DFT results

With r2SCAN-L, we obtain for Ag substituting for V in A15 V3Sn [Pm-3n] (1 in 24) an average DOS within approximately ±0.4 eV of the Fermi level of 1.111 states/eV per atom. Calculations on a neutral missing indium atom (v_In) (site 4 of 8) in trigonal In8N5As3 [P3m1] (periodic cell with 48 atoms) with HSE12 yield an average DOS within approximately ±0.4 eV of the Fermi level of 0.101 states/eV per atom. Calculations on Sn substituting for Sb (next to 6 Zr) in HfZrBiSb [P-3m1] (1 in 8) with r2SCAN+SOC yield an average DOS within approximately ±0.4 eV of the Fermi level of 0.403 states/eV per atom. With vdW-DF3-opt1, we obtain for tungsten substituting for molybdenum (W_Mo) in tetragonal TaNbMo2 [P4/mmm] (x_W = 25%) an average DOS within approximately ±0.4 eV of the Fermi level of 0.710 states/eV per atom. Calculations on yttrium substituting for zirconium (Y_Zr) in rhombohedral Be17Zr2 [R-3m] (1 of 4 replaced) with r2SCAN yield an average DOS within approximately ±0.4 eV of the Fermi level of 0.156 states/eV per atom. With rev-vdW-DF2, we obtain for bromine substituting for tellurium (Br_Te) (site 2 of 2) in monoclinic Pt3SSe3Te2 [Cm] (1 of 12 replaced) an average DOS within approximately ±0.4 eV of the Fermi level of 0.310 states/eV per atom. Calculations on a neutral missing silicon atom (v_Si) in tetragonal Ba2Ir2SnSi [P4mm] (periodic cell with 24 atoms) with HSE12s yield an average DOS within approximately ±0.4 eV of the Fermi level of 0.544 states/eV per atom. With OFR2, we obtain for orthorhombic SrCu [Pnma] an average DOS within approximately ±0.4 eV of the Fermi level of 0.567 states/eV per atom. Calculations on Ru7Co3 [P-6m2] with r2SCAN yield an average DOS within approximately ±0.4 eV of the Fermi level of 0.880 states/eV per atom, a spin polarization around the Fermi energy of -10.41 % and a largest atomic spin magnetic moment of 1.823 μ_B. Calculations on hexagonal GdRu3B2 [P6/mmm] with r2SCAN yield an average DOS within approximately ±0.4 eV of the Fermi level of 0.633 states/eV per atom, a spin polarization around the Fermi energy of 17.92 % and a largest atomic spin magnetic moment of 7.190 μ_B. With PBEsol, we obtain for a neutral missing gallium atom (v_Ga) in tetragonal CaNi2Ga2 [I4/mmm] (periodic cell with 25 atoms) an average DOS within approximately ±0.4 eV of the Fermi level of 0.606 states/eV per atom. Calculations on rhombohedral Ta7Ir6 [R-3m] with r2SCAN yield an average DOS within approximately ±0.4 eV of the Fermi level of 0.779 states/eV per atom. With HSE06, we obtain for neutral oxygen at an interstitial site (O_i) in monoclinic Ga6N5Sb [Pm] (periodic cell with 24 atoms) an average DOS within approximately ±0.4 eV of the Fermi level of 0.075 states/eV per atom. With r2SCAN+SOC, we obtain for lanthanum substituting for scandium (La_Sc) (14-fold site) in orthorhombic Sc3CAs [Cmcm] (x_La = 5.56%) an average DOS within approximately ±0.4 eV of the Fermi level of 0.703 states/eV per atom. With PBEsol, we obtain for β-uranium sesquinitride an average DOS within approximately ±0.4 eV of the Fermi level of 1.271 states/eV per atom, a spin polarization around the Fermi energy of 59.87 % and a largest atomic spin magnetic moment of 1.107 μ_B. With PBEsol, we obtain for cubic Rh4Co4Hg4Al3Ga [P-43m] an average DOS within approximately ±0.4 eV of the Fermi level of 0.888 states/eV per atom, a spin polarization around the Fermi energy of -17.90 %, a largest atomic spin magnetic moment of 0.236 μ_B and a mixing energy relative to RhCoHgAl and RhCoHgGa in the F-43m structure of -0.953 meV atom⁻¹.